Relaxed structures from a DFT study of these cases:
- a regular Si-Si bond with added S near the interface of Si4O5N2 on Si(001)
- a regular Si-Si bond near the interface of Si4O5N2 on Si(001)

They can include metastable forms and reference structures, such as a clean host or a free molecule. Learned potentials proposed many of the starting structures, and made any amorphous part.

A periodic cell (H6N22O54SSi154, charge +1, net moment 1 μB), relaxed in r2SCAN:
237
Lattice="11.5491 0 0 0 11.5491 0 -0.5436 -0.5228 28.8671" pbc="T T T"
O 10.912 7.29 0.155
O 0.399 11.343 0.314
O 3.311 11.322 0.342
Si 10.303 11.412 0.491
Si 2.202 3.553 0.644
Si 9.297 3.843 0.576
O 5.163 6.017 0.601
Si 4.955 11.247 0.627
Si 4.581 7.527 0.656
Si 5.208 3.282 0.819
Si 9.467 7.437 0.99
Si 2.278 7.583 1.006
Si 1.849 11.347 1.125
Si 9.561 1.783 1.812
O 5.554 8.067 1.85
Si 5.479 5.23 2.043
Si 1.793 5.521 2.019
Si 9.547 9.57 1.956
Si 5.495 1.457 2.138
Si 1.838 1.828 2.238
Si 9.373 5.516 2.235
Si 5.535 9.655 2.301
Si 1.82 9.409 2.383
Si 7.589 1.717 3.265
Si 11.354 1.856 3.408
Si 7.391 5.604 3.424
Si 11.404 5.553 3.418
Si 7.62 9.65 3.394
Si 3.647 5.55 3.5
Si 11.335 9.455 3.507
Si 3.702 1.719 3.626
Si 3.684 9.56 3.746
Si 7.5 3.648 4.736
Si 7.5 7.608 4.708
Si 7.588 -0.069 4.823
Si 11.361 7.493 4.805
Si 11.365 11.443 4.785
Si 3.7 3.682 4.915
Si 11.382 3.703 4.856
Si 3.701 7.5 4.875
Si 3.647 11.442 5.057
Si 9.413 7.528 6.127
Si 9.48 -0.105 6.195
Si 1.748 3.682 6.232
Si 5.646 3.671 6.21
Si 9.421 3.704 6.155
Si 1.737 7.53 6.182
Si 5.643 7.552 6.183
Si 5.664 11.425 6.226
Si 1.669 -0.114 6.255
Si 9.427 5.628 7.535
Si 1.717 9.469 7.532
Si 9.455 9.47 7.499
Si 1.727 1.784 7.611
Si 5.629 1.772 7.592
Si 9.463 1.803 7.562
Si 1.748 5.625 7.576
Si 5.649 5.622 7.55
Si 5.623 9.476 7.551
Si 3.683 1.76 8.917
Si 7.547 1.78 8.93
Si 3.701 5.633 8.914
Si 7.54 5.629 8.94
Si 11.358 5.633 8.923
Si 3.655 9.492 8.867
Si 7.552 9.477 8.897
Si 11.361 9.482 8.895
Si 11.366 1.787 8.953
Si -0.169 -0.158 10.291
Si 3.666 -0.165 10.268
Si 7.553 -0.152 10.269
Si -0.171 3.701 10.294
Si 3.686 3.681 10.263
Si 7.528 3.695 10.282
Si -0.167 7.586 10.268
Si 3.667 7.593 10.252
Si 7.539 7.571 10.276
Si 5.605 -0.148 11.594
Si 1.772 3.661 11.64
Si 5.6 3.701 11.636
Si 9.447 3.652 11.628
Si 9.47 7.597 11.629
Si 5.591 7.657 11.609
Si 1.762 -0.166 11.665
Si 9.46 -0.15 11.656
Si 1.752 7.564 11.653
Si 9.503 5.615 12.87
Si 5.522 5.705 12.878
Si 1.746 1.748 13.049
Si 5.597 1.74 12.97
Si 9.448 1.752 13.046
Si 1.76 5.592 12.965
Si 9.438 9.503 13.045
Si 5.662 9.564 13.047
Si 1.809 9.476 13.061
Si 7.523 5.783 14.054
Si -0.179 5.425 14.296
Si -0.187 1.676 14.442
Si 7.485 1.716 14.377
Si 3.711 1.773 14.372
Si 3.663 5.7 14.352
Si -0.172 9.423 14.361
Si 3.771 9.542 14.434
Si 7.561 9.642 14.509
Si 7.33 3.852 15.273
Si -0.17 7.388 15.518
Si 7.51 7.567 15.589
Si 3.688 3.73 15.674
Si -0.2 -0.276 15.814
Si 3.728 -0.088 15.82
Si 3.782 7.626 15.795
Si -0.267 3.567 15.855
Si 7.611 -0.009 16.075
Si 9.049 3.846 16.758
Si 5.631 4.454 16.796
Si 9.455 7.096 16.79
H 1.617 1.596 16.862
Si 5.753 6.82 16.949
Si 1.711 7.448 16.877
Si 1.72 0.113 17.049
Si 1.819 3.876 17.078
Si 5.557 -0.033 17.337
N 9.223 5.432 17.386
Si 9.679 -0.052 17.504
O 8.291 2.752 17.791
S 2.293 5.747 17.985
O 1.289 8.475 18.09
O 5.32 10.112 18.218
O 6.037 3.956 18.34
N 9.75 7.611 18.435
N 5.632 1.344 18.464
O 2.122 3.111 18.492
O 6.249 6.986 18.506
O 9.461 10.21 18.467
O 10.252 1.095 18.566
Si 6.886 2.597 18.627
Si 9.62 5.976 18.94
Si 1.811 -0.027 19.439
O 11.015 5.341 19.437
Si 9.367 8.921 19.445
N 3.536 -0.096 19.637
O 3.356 8.687 19.603
Si 4.392 9.942 19.572
Si 1.723 8.513 19.662
Si 4.531 1.311 19.846
Si 7.088 7.061 19.899
N 7.774 8.653 20.023
Si 10.819 1.302 20.1
N 0.995 1.426 20.109
O 7.394 2.322 20.129
Si 1.925 2.929 20.092
N 8.417 5.901 20.125
N 1.149 10.075 20.176
O 1.215 7.159 20.493
N 3.475 2.479 20.684
Si 0.404 5.699 20.713
O 7.558 -0.31 20.8
O 1.336 4.313 20.824
O 10.347 9.028 20.785
O 5.394 9.701 20.817
O 10.117 2.52 20.908
H 6.086 6.846 20.943
O 10.479 -0.007 20.978
Si 6.999 9.744 21.075
Si 7.056 1.173 21.251
Si -0.176 10.226 21.255
N 5.383 1.127 21.38
Si 9 5.642 21.723
N 10.753 5.862 21.992
Si 3.904 1.554 22.143
H 2.972 0.425 22.161
Si 9.241 2.68 22.287
O 8.61 4.163 22.252
O 7.997 1.645 22.476
O 8.102 6.709 22.55
O 7.305 9.279 22.611
O 0.443 10.405 22.75
Si 7.229 7.822 23.319
O 5.642 7.428 23.372
O 10.182 2.444 23.571
O 3.956 2.025 23.701
H 1.291 4.754 23.719
Si 10.97 6.165 23.686
O 10.813 7.752 24.043
Si 0.983 10.904 24.22
H 7.066 4.393 24.31
N 0.863 5.463 24.3
O 3.225 8.095 24.348
O 2.5 -0.078 24.413
O 9.658 5.546 24.441
O 0.063 0.582 24.715
Si 4.705 7.51 24.689
N 7.84 7.746 24.921
Si 3.575 1.017 24.958
Si 10.467 1.681 24.963
N 7.112 4.947 25.154
N 0.874 9.482 25.159
Si 8.391 6.079 25.304
Si 10.9 8.748 25.328
O 4.598 6.02 25.368
O 9.787 9.916 25.416
O 4.907 0.241 25.451
O 9.181 0.924 25.595
Si 2.196 8.502 25.558
N 5.381 8.609 25.83
O 10.94 2.809 26.005
Si 1.351 5.547 25.957
Si 7.063 8.82 26.038
N 7.274 10.541 26.034
O 3.029 1.93 26.177
Si 5.736 5.138 26.152
O 1.814 7.072 26.225
Si 8.9 11.012 26.232
O 2.478 4.462 26.386
Si 5.939 -0.094 26.668
O 10.864 7.905 26.703
O 2.962 9.373 26.675
N 5.102 3.665 26.788
N 8.869 6.133 26.936
Si 3.406 3.286 27.013
N 0.014 5.259 27.012
Si 4.46 9.092 27.18
O 6.494 1.287 27.313
Si -0.395 3.629 27.365
O 6.291 6.02 27.412
Si 10.455 6.505 27.415
O 7.461 8.366 27.556
O 9.241 11.01 27.826
Si 6.09 2.75 27.916
Si 7.626 6.777 27.936
N 5.11 10.525 27.899
O 0.736 2.825 28.188
O 4.387 7.882 28.232
O 9.926 3.631 28.388
O 7.452 3.437 28.459
H 1.209 7.314 28.523
N 3.2 2.995 28.738

A periodic cell (H6N22O54SSi154, charge +2), relaxed in r2SCAN:
237
Lattice="11.5491 0 0 0 11.5491 0 -0.5436 -0.5228 28.8671" pbc="T T T"
O 10.911 7.29 0.156
O 0.398 11.343 0.327
O 3.311 11.324 0.357
Si 10.3 11.414 0.487
Si 2.202 3.55 0.638
Si 9.295 3.845 0.573
O 5.164 6.016 0.607
Si 4.957 11.252 0.623
Si 4.585 7.526 0.656
Si 5.208 3.279 0.811
Si 9.465 7.436 0.985
Si 2.279 7.58 1.002
Si 1.848 11.346 1.129
Si 9.558 1.785 1.817
O 5.558 8.069 1.85
Si 5.48 5.227 2.045
Si 1.793 5.52 2.024
Si 9.543 9.568 1.958
Si 5.498 1.46 2.144
Si 1.836 1.831 2.246
Si 9.373 5.518 2.237
Si 5.535 9.654 2.307
Si 1.818 9.401 2.388
Si 7.591 1.716 3.269
Si 11.351 1.857 3.41
Si 7.393 5.601 3.425
Si 11.403 5.55 3.418
Si 7.62 9.651 3.399
Si 3.647 5.544 3.5
Si 11.33 9.458 3.506
Si 3.703 1.718 3.626
Si 3.68 9.556 3.748
Si 7.501 3.649 4.74
Si 7.501 7.608 4.71
Si 7.589 -0.069 4.829
Si 11.363 7.492 4.807
Si 11.366 11.442 4.791
Si 3.699 3.679 4.921
Si 11.38 3.704 4.862
Si 3.703 7.494 4.878
Si 3.649 11.437 5.061
Si 9.412 7.529 6.127
Si 9.478 -0.104 6.199
Si 1.748 3.68 6.234
Si 5.647 3.669 6.212
Si 9.421 3.703 6.159
Si 1.738 7.53 6.181
Si 5.644 7.551 6.184
Si 5.666 11.426 6.229
Si 1.669 -0.114 6.258
Si 9.428 5.629 7.534
Si 1.722 9.466 7.535
Si 9.456 9.471 7.5
Si 1.729 1.784 7.614
Si 5.629 1.773 7.596
Si 9.464 1.804 7.566
Si 1.748 5.624 7.576
Si 5.646 5.621 7.551
Si 5.624 9.475 7.552
Si 3.684 1.76 8.919
Si 7.547 1.779 8.931
Si 3.701 5.634 8.913
Si 7.54 5.631 8.937
Si 11.358 5.635 8.922
Si 3.659 9.491 8.87
Si 7.552 9.477 8.897
Si 11.361 9.483 8.894
Si 11.367 1.787 8.953
Si -0.166 -0.159 10.288
Si 3.667 -0.165 10.269
Si 7.553 -0.151 10.269
Si -0.169 3.702 10.291
Si 3.684 3.682 10.262
Si 7.528 3.698 10.279
Si -0.165 7.586 10.265
Si 3.668 7.59 10.253
Si 7.539 7.571 10.273
Si 5.606 -0.148 11.598
Si 1.771 3.663 11.64
Si 5.6 3.703 11.633
Si 9.448 3.652 11.625
Si 9.471 7.599 11.625
Si 5.594 7.657 11.61
Si 1.761 -0.166 11.664
Si 9.461 -0.151 11.651
Si 1.753 7.566 11.652
Si 9.504 5.616 12.863
Si 5.519 5.704 12.875
Si 1.747 1.748 13.045
Si 5.598 1.744 12.968
Si 9.45 1.751 13.039
Si 1.76 5.595 12.96
Si 9.438 9.505 13.039
Si 5.661 9.561 13.047
Si 1.811 9.477 13.059
Si 7.526 5.782 14.053
Si -0.179 5.426 14.295
Si -0.187 1.674 14.441
Si 7.49 1.714 14.377
Si 3.709 1.774 14.372
Si 3.66 5.702 14.353
Si -0.174 9.425 14.359
Si 3.768 9.545 14.437
Si 7.562 9.643 14.508
Si 7.328 3.851 15.268
Si -0.17 7.391 15.512
Si 7.51 7.568 15.583
Si 3.691 3.731 15.669
Si -0.198 -0.276 15.812
Si 3.726 -0.087 15.821
Si -0.265 3.567 15.847
Si 3.782 7.626 15.796
Si 7.612 -0.009 16.073
Si 9.048 3.845 16.761
Si 5.633 4.454 16.796
Si 9.456 7.095 16.793
H 1.61 1.595 16.856
Si 1.706 7.451 16.88
Si 5.755 6.823 16.952
Si 1.719 0.113 17.053
Si 1.821 3.877 17.081
Si 5.557 -0.032 17.341
N 9.225 5.431 17.383
Si 9.682 -0.052 17.508
O 8.289 2.752 17.787
S 2.292 5.749 17.981
O 1.285 8.476 18.089
O 5.319 10.111 18.213
O 6.039 3.956 18.335
N 9.748 7.611 18.433
N 5.631 1.346 18.461
O 2.126 3.111 18.489
O 6.253 6.985 18.503
O 9.461 10.208 18.462
O 10.252 1.098 18.563
Si 6.886 2.596 18.629
Si 9.62 5.976 18.943
Si 1.812 -0.027 19.445
O 11.018 5.344 19.432
Si 9.366 8.922 19.446
N 3.537 -0.096 19.633
O 3.355 8.687 19.594
Si 4.392 9.94 19.571
Si 1.723 8.514 19.664
Si 4.531 1.311 19.848
Si 7.088 7.061 19.902
N 7.774 8.653 20.022
Si 10.82 1.303 20.101
N 0.996 1.428 20.106
O 7.395 2.321 20.128
Si 1.927 2.93 20.093
N 8.417 5.9 20.124
N 1.15 10.076 20.177
O 1.216 7.158 20.488
N 3.476 2.48 20.683
Si 0.404 5.699 20.713
O 7.557 -0.31 20.796
O 1.337 4.314 20.819
O 10.348 9.027 20.782
O 5.394 9.7 20.814
O 10.117 2.522 20.907
H 6.082 6.845 20.941
O 10.478 -0.008 20.973
Si 6.998 9.744 21.076
Si 7.058 1.172 21.252
Si -0.177 10.226 21.256
N 5.384 1.127 21.379
Si 8.999 5.641 21.725
N 10.753 5.861 21.991
Si 3.906 1.555 22.144
H 2.972 0.427 22.16
Si 9.241 2.68 22.287
O 8.609 4.163 22.252
O 7.999 1.644 22.476
O 8.101 6.71 22.547
O 7.305 9.28 22.611
O 0.441 10.405 22.75
Si 7.228 7.822 23.319
O 5.641 7.429 23.372
O 10.184 2.445 23.57
O 3.958 2.024 23.703
H 1.294 4.755 23.721
Si 10.97 6.164 23.686
O 10.812 7.751 24.044
Si 0.982 10.904 24.221
H 7.064 4.391 24.31
N 0.863 5.463 24.301
O 2.5 -0.08 24.412
O 9.658 5.544 24.44
O 3.224 8.097 24.35
O 0.063 0.582 24.718
Si 4.703 7.511 24.687
N 7.84 7.744 24.921
Si 3.574 1.015 24.956
Si 10.467 1.681 24.961
N 7.112 4.946 25.154
N 0.873 9.482 25.16
Si 8.391 6.078 25.302
Si 10.899 8.748 25.328
O 4.596 6.022 25.369
O 9.786 9.915 25.416
O 4.905 0.24 25.454
O 9.18 0.926 25.595
Si 2.195 8.503 25.56
N 5.38 8.609 25.831
O 10.937 2.809 26.005
Si 1.351 5.549 25.956
Si 7.063 8.819 26.038
N 7.274 10.54 26.037
Si 5.734 5.14 26.149
O 3.028 1.927 26.178
O 1.814 7.073 26.23
Si 8.9 11.013 26.227
O 2.477 4.463 26.391
Si 5.941 -0.095 26.666
O 10.862 7.906 26.705
O 2.96 9.373 26.681
N 5.1 3.666 26.787
N 8.868 6.13 26.936
Si 3.406 3.285 27.006
N 0.014 5.26 27.014
Si 4.459 9.092 27.177
O 6.497 1.285 27.315
Si -0.397 3.63 27.362
O 6.287 6.017 27.414
Si 10.454 6.505 27.413
O 7.459 8.366 27.557
O 9.243 11.013 27.826
Si 6.091 2.75 27.908
Si 7.624 6.776 27.931
N 5.109 10.526 27.901
O 0.731 2.824 28.19
O 4.389 7.887 28.238
O 9.928 3.631 28.392
O 7.448 3.439 28.462
H 1.206 7.314 28.522
N 3.2 2.991 28.738

A periodic cell (H6N22O54SSi154), relaxed in r2SCAN:
237
Lattice="11.5491 0 0 0 11.5491 0 -0.5436 -0.5228 28.8671" pbc="T T T"
O 10.913 7.298 0.152
O 3.31 11.326 0.323
O 0.401 11.35 0.297
Si 10.306 11.416 0.492
Si 2.203 3.561 0.647
Si 9.3 3.847 0.579
O 5.163 6.026 0.593
Si 4.952 11.249 0.629
Si 4.577 7.533 0.655
Si 5.209 3.29 0.824
Si 9.469 7.445 0.995
Si 2.276 7.591 1.007
Si 1.851 11.352 1.117
Si 9.563 1.787 1.806
O 5.551 8.071 1.847
Si 5.478 5.239 2.039
Si 1.792 5.529 2.01
Si 9.553 9.578 1.952
Si 5.49 1.46 2.13
Si 1.841 1.83 2.225
Si 9.372 5.521 2.232
Si 5.534 9.663 2.292
Si 1.822 9.424 2.374
Si 7.587 1.723 3.259
Si 11.357 1.86 3.404
Si 7.389 5.612 3.421
Si 11.405 5.562 3.416
Si 7.619 9.655 3.386
Si 3.647 5.563 3.497
Si 11.34 9.457 3.505
Si 3.7 1.727 3.624
Si 3.688 9.569 3.741
Si 7.499 3.653 4.728
Si 7.499 7.615 4.704
Si 7.585 -0.063 4.814
Si 11.383 3.708 4.847
Si 11.358 7.499 4.802
Si 11.365 11.45 4.776
Si 3.699 3.69 4.906
Si 3.698 7.513 4.869
Si 3.643 11.453 5.05
Si 9.421 3.709 6.148
Si 9.412 7.532 6.126
Si 1.667 -0.109 6.249
Si 9.479 -0.101 6.187
Si 1.747 3.688 6.227
Si 5.644 3.678 6.206
Si 1.735 7.535 6.179
Si 5.64 7.558 6.18
Si 5.661 11.431 6.22
Si 5.65 5.628 7.547
Si 9.424 5.632 7.532
Si 1.711 9.476 7.527
Si 5.621 9.483 7.547
Si 9.452 9.476 7.495
Si 1.724 1.79 7.605
Si 5.628 1.778 7.586
Si 9.461 1.808 7.555
Si 1.746 5.631 7.572
Si 3.68 1.765 8.912
Si 7.546 1.785 8.926
Si 11.364 1.793 8.949
Si 3.699 5.637 8.911
Si 7.538 5.632 8.94
Si 11.356 5.636 8.921
Si 3.65 9.498 8.862
Si 7.55 9.482 8.894
Si 11.359 9.487 8.894
Si 3.665 7.6 10.249
Si -0.174 -0.153 10.291
Si 3.662 -0.159 10.264
Si 7.55 -0.147 10.267
Si -0.174 3.705 10.295
Si 3.687 3.685 10.261
Si 7.527 3.697 10.283
Si -0.171 7.592 10.268
Si 7.538 7.576 10.276
Si 5.603 -0.143 11.59
Si 1.771 3.666 11.637
Si 5.598 3.704 11.635
Si 9.444 3.657 11.63
Si 1.75 7.568 11.65
Si 9.469 7.601 11.63
Si 5.588 7.662 11.606
Si 1.76 -0.16 11.663
Si 9.456 -0.144 11.658
Si 9.501 5.62 12.873
Si 5.525 5.711 12.877
Si 5.594 1.741 12.971
Si 9.445 1.758 13.049
Si 1.759 5.596 12.965
Si 9.437 9.508 13.047
Si 5.661 9.571 13.045
Si 1.744 1.754 13.05
Si 1.806 9.481 13.059
Si 7.521 5.788 14.052
Si -0.18 5.431 14.293
Si 3.664 5.704 14.348
Si -0.189 1.684 14.441
Si 7.48 1.723 14.376
Si 3.71 1.778 14.371
Si -0.172 9.427 14.36
Si 3.771 9.546 14.43
Si 7.558 9.646 14.507
Si 7.329 3.859 15.275
Si -0.17 7.393 15.519
Si 7.51 7.572 15.591
Si 3.686 3.735 15.675
Si -0.204 -0.27 15.813
Si 3.727 -0.084 15.817
Si 3.781 7.632 15.792
Si -0.269 3.574 15.858
Si 7.609 -0.003 16.073
Si 9.049 3.853 16.753
Si 5.628 4.46 16.795
Si 9.454 7.104 16.786
H 1.624 1.602 16.866
Si 5.751 6.825 16.946
Si 1.714 7.453 16.872
Si 1.719 0.118 17.044
Si 1.817 3.885 17.074
Si 5.557 -0.028 17.332
N 9.221 5.44 17.387
Si 9.675 -0.046 17.498
O 8.292 2.761 17.794
S 2.293 5.754 17.988
O 1.291 8.481 18.088
O 5.32 10.12 18.22
O 6.034 3.963 18.342
N 9.752 7.618 18.436
N 5.633 1.35 18.463
O 2.119 3.119 18.491
O 6.245 6.993 18.506
O 9.46 10.219 18.469
O 10.25 1.1 18.565
Si 6.886 2.605 18.624
Si 9.62 5.983 18.936
Si 1.809 -0.02 19.432
O 11.014 5.346 19.439
Si 9.368 8.928 19.442
N 3.535 -0.088 19.639
O 3.355 8.695 19.607
Si 4.391 9.95 19.571
Si 1.722 8.521 19.658
Si 4.53 1.318 19.842
Si 7.088 7.067 19.895
N 7.775 8.66 20.022
Si 10.819 1.308 20.095
N 0.994 1.433 20.108
O 7.392 2.33 20.128
Si 1.924 2.936 20.088
N 8.418 5.909 20.123
N 1.148 10.082 20.174
O 1.214 7.168 20.494
N 3.474 2.487 20.682
Si 0.404 5.707 20.711
O 7.557 -0.302 20.8
O 1.335 4.319 20.826
O 10.345 9.036 20.786
O 5.394 9.709 20.817
O 10.117 2.526 20.907
H 6.09 6.854 20.943
O 10.479 0.002 20.978
Si 6.998 9.75 21.073
Si 7.055 1.181 21.248
Si -0.177 10.235 21.252
N 5.382 1.135 21.379
Si 9.001 5.65 21.72
N 10.754 5.869 21.991
Si 3.903 1.562 22.139
H 2.97 0.433 22.159
O 8.611 4.17 22.25
Si 9.241 2.686 22.285
O 7.996 1.653 22.474
O 8.103 6.716 22.548
O 7.305 9.286 22.609
O 0.444 10.415 22.748
Si 7.229 7.828 23.318
O 5.643 7.433 23.37
O 10.181 2.449 23.569
O 3.956 2.034 23.697
H 1.274 4.744 23.723
Si 10.97 6.172 23.685
O 10.816 7.759 24.041
Si 0.984 10.912 24.219
H 7.068 4.401 24.308
N 0.863 5.468 24.297
O 3.228 8.1 24.342
O 2.501 -0.068 24.41
O 9.656 5.554 24.438
O 0.065 0.591 24.715
Si 4.707 7.516 24.689
N 7.842 7.754 24.918
Si 3.577 1.027 24.957
Si 10.467 1.689 24.964
N 7.113 4.956 25.151
N 0.876 9.489 25.154
Si 8.391 6.088 25.305
Si 10.901 8.755 25.328
O 4.909 0.25 25.445
O 4.601 6.026 25.365
O 9.79 9.924 25.413
O 9.182 0.929 25.592
Si 2.199 8.508 25.553
N 5.382 8.615 25.827
O 10.938 2.819 26.002
Si 1.352 5.552 25.955
Si 7.063 8.828 26.037
N 7.273 10.549 26.029
O 3.031 1.941 26.173
Si 5.737 5.144 26.154
O 1.814 7.078 26.215
Si 8.9 11.018 26.233
O 2.48 4.468 26.38
Si 5.938 -0.088 26.669
O 10.866 7.911 26.7
O 2.966 9.38 26.667
N 5.104 3.672 26.786
N 8.871 6.143 26.934
Si 3.408 3.295 27.018
N 0.015 5.266 27.009
Si 4.461 9.098 27.18
O 6.492 1.295 27.309
Si -0.393 3.635 27.367
O 6.295 6.03 27.407
Si 10.457 6.511 27.416
O 7.463 8.374 27.552
O 9.239 11.014 27.824
Si 6.09 2.757 27.922
Si 7.629 6.785 27.94
N 5.112 10.53 27.895
O 0.741 2.833 28.183
O 4.386 7.884 28.225
O 9.927 3.64 28.385
O 7.457 3.442 28.452
H 1.212 7.321 28.521
N 3.202 3.005 28.736

A periodic cell (H6N22O54SSi154), relaxed in r2SCAN:
237
Lattice="11.5491 0 0 0 11.5491 0 -0.5436 -0.5228 28.8671" pbc="T T T"
O 10.909 7.294 0.16
O 3.308 11.327 0.317
O 0.4 11.352 0.298
Si 10.304 11.41 0.491
Si 2.206 3.555 0.645
Si 9.297 3.842 0.588
O 5.152 6.025 0.595
Si 4.949 11.244 0.622
Si 4.572 7.534 0.657
Si 5.217 3.286 0.827
Si 9.465 7.445 1
Si 2.27 7.601 1.007
Si 1.85 11.356 1.115
Si 9.559 1.785 1.807
O 5.542 8.072 1.853
Si 5.473 5.241 2.041
Si 1.786 5.534 2.002
Si 9.549 9.581 1.955
Si 5.49 1.456 2.129
Si 1.838 1.833 2.225
Si 9.364 5.523 2.236
Si 5.529 9.666 2.291
Si 1.82 9.433 2.38
Si 7.583 1.732 3.259
Si 11.352 1.871 3.402
Si 7.381 5.626 3.422
Si 11.401 5.574 3.414
Si 7.614 9.668 3.387
Si 3.639 5.575 3.492
Si 11.336 9.471 3.511
Si 3.698 1.739 3.62
Si 3.686 9.584 3.745
Si 7.492 3.668 4.726
Si 7.493 7.63 4.704
Si 11.359 -0.081 4.78
Si 7.58 -0.046 4.816
Si 11.377 3.722 4.844
Si 11.353 7.512 4.804
Si 3.691 3.706 4.899
Si 3.695 7.526 4.867
Si 3.64 -0.076 5.051
Si 9.414 3.73 6.146
Si 9.405 7.553 6.129
Si 1.664 -0.082 6.25
Si 5.657 -0.086 6.221
Si 9.472 -0.074 6.192
Si 1.742 3.709 6.223
Si 5.634 3.704 6.198
Si 1.732 7.555 6.179
Si 5.636 7.58 6.18
Si 5.643 5.649 7.546
Si 9.415 5.651 7.534
Si 1.708 9.502 7.52
Si 5.613 9.512 7.538
Si 9.442 9.503 7.495
Si 1.72 1.819 7.606
Si 5.619 1.816 7.586
Si 9.45 1.838 7.562
Si 1.742 5.651 7.571
Si 3.675 1.803 8.916
Si 7.53 1.838 8.934
Si 11.359 1.83 8.949
Si 3.694 5.667 8.911
Si 7.529 5.651 8.943
Si 11.351 5.664 8.918
Si 3.647 9.531 8.855
Si 7.536 9.523 8.89
Si 11.356 9.52 8.884
Si 3.655 7.635 10.241
Si -0.177 -0.118 10.28
Si 3.661 -0.126 10.258
Si 7.524 -0.096 10.259
Si -0.179 3.74 10.302
Si 3.686 3.723 10.271
Si 7.521 3.737 10.323
Si -0.176 7.627 10.254
Si 7.518 7.607 10.253
Si 5.586 -0.114 11.607
Si 9.439 -0.082 11.623
Si 1.768 3.719 11.643
Si 1.742 7.619 11.641
Si 5.579 7.687 11.593
Si 9.448 7.655 11.587
Si 1.76 -0.13 11.651
Si 5.578 3.74 11.676
Si 9.457 3.715 11.664
Si 9.502 5.714 12.873
Si 5.502 5.765 12.904
Si 1.752 1.792 13.026
Si 5.575 1.761 13.01
Si 1.759 5.658 12.966
Si 5.641 9.578 13.04
Si 9.384 9.569 12.979
Si 9.453 1.788 13.059
Si 1.789 9.525 13.06
Si 7.52 5.842 14.048
Si -0.172 5.618 14.298
Si -0.249 9.546 14.28
Si -0.147 1.729 14.435
Si 7.488 1.734 14.385
Si 3.664 1.766 14.414
Si 3.634 5.794 14.386
Si 3.766 9.523 14.44
Si 7.548 9.659 14.486
Si 7.355 3.888 15.237
Si -0.136 7.602 15.549
Si 3.776 3.784 15.612
Si 7.53 7.603 15.604
Si 11.154 3.681 15.698
Si -0.186 -0.206 15.815
Si 3.681 -0.112 15.846
Si 3.725 7.642 15.922
Si 7.602 -0.013 16.063
Si 9.032 3.884 16.736
H 0.738 3.994 16.703
Si 5.696 4.496 16.762
Si 9.486 7.141 16.785
Si 5.763 6.85 16.944
Si 1.664 8.376 16.877
Si 1.729 10.825 17.046
Si 5.549 -0.066 17.32
N 9.299 5.454 17.376
Si 9.67 -0.059 17.49
Si 2.565 4.182 17.496
O 8.313 2.756 17.761
O 5.349 10.07 18.207
O 6.065 3.932 18.293
N 5.637 1.317 18.446
N 9.768 7.62 18.436
O 1.192 7.92 18.38
O 2.044 2.99 18.453
S 3.255 5.754 18.491
O 6.326 6.965 18.485
O 9.496 10.2 18.466
O 10.224 1.086 18.56
Si 6.904 2.573 18.591
Si 9.71 5.988 18.932
Si 1.826 -0.202 19.42
O 11.131 5.399 19.43
Si 9.391 8.912 19.45
N 3.554 -0.162 19.614
O 3.385 8.632 19.6
Si 4.421 9.885 19.559
Si 4.54 1.251 19.826
Si 1.783 8.315 19.826
Si 7.149 7.023 19.88
N 1.015 1.281 20.049
N 7.802 8.627 20.023
Si 10.835 1.22 20.075
O 7.421 2.279 20.091
Si 1.913 2.801 20.082
N 8.493 5.875 20.112
N 1.208 9.922 20.259
N 3.471 2.398 20.667
O 7.575 -0.351 20.784
O 1.294 4.15 20.843
Si 0.451 5.6 20.786
O 1.349 7.013 20.769
O 10.359 8.962 20.806
O 5.415 9.658 20.814
O 10.497 -0.097 20.934
O 10.172 2.444 20.917
H 6.146 6.782 20.918
Si 7.019 9.704 21.072
Si 7.079 1.137 21.219
Si -0.154 10.151 21.276
N 5.407 1.091 21.357
Si 9.02 5.59 21.72
N 10.763 5.773 22.021
Si 3.925 1.491 22.128
H 3.026 0.336 22.16
O 8.618 4.104 22.224
Si 9.269 2.629 22.274
O 8.022 1.596 22.448
O 8.114 6.654 22.549
O 7.324 9.236 22.607
O 0.418 10.405 22.779
Si 7.242 7.776 23.312
O 5.651 7.396 23.367
O 10.192 2.412 23.575
O 3.96 1.991 23.677
Si 10.973 6.119 23.704
H 1.27 4.682 23.764
O 10.824 7.712 24.045
Si 0.981 10.892 24.242
H 7.075 4.362 24.324
N 0.87 5.428 24.318
O 3.231 8.073 24.341
O 2.501 -0.093 24.417
O 9.659 5.509 24.459
Si 4.712 7.488 24.684
O 0.076 0.573 24.758
N 7.848 7.718 24.916
Si 3.581 1.003 24.953
Si 10.467 1.667 24.979
N 7.115 4.926 25.162
N 0.876 9.459 25.161
Si 8.395 6.054 25.317
Si 10.903 8.722 25.324
O 4.915 0.23 25.442
O 4.604 6.002 25.367
O 9.791 9.894 25.407
O 9.179 0.902 25.592
Si 2.204 8.484 25.553
N 5.386 8.592 25.82
O 10.916 2.808 26.016
Si 1.358 5.532 25.972
Si 7.067 8.802 26.027
N 7.276 10.524 26.022
O 3.038 1.927 26.163
Si 5.739 5.122 26.159
O 1.82 7.059 26.224
Si 8.903 10.989 26.229
O 2.487 4.451 26.394
Si 5.945 -0.107 26.665
O 10.863 7.887 26.702
O 2.973 9.364 26.66
N 5.108 3.65 26.789
N 8.872 6.117 26.947
Si 3.414 3.274 27.021
N 0.02 5.25 27.026
Si 4.468 9.082 27.173
O 6.496 1.275 27.309
Si -0.392 3.621 27.379
O 6.295 6.011 27.411
Si 10.457 6.493 27.427
O 7.466 8.355 27.544
O 9.239 10.99 27.821
Si 6.098 2.739 27.922
Si 7.628 6.769 27.943
N 5.114 10.515 27.89
O 0.75 2.814 28.177
O 4.392 7.872 28.223
O 7.469 3.426 28.441
O 9.943 3.634 28.415
H 1.204 7.343 28.524
N 3.208 2.989 28.738
